Computed values

At the r²SCAN+rVV10 level, Rb3AuBi2 (space group No. 15) shows a volume of 39.1 Å³ per atom. At the r²SCAN+U level, CoPO4 (space group I-4) shows a volume of 15.3 Å³ per atom. At the DFT (r2SCAN) level, Au6GaGe (space group No. 2) shows a volume of 18.5 Å³ per atom. At the DFT (r2SCAN) level, Dy3Cu4Si4 (space group No. 71) shows a volume of 16.6 Å³ per atom.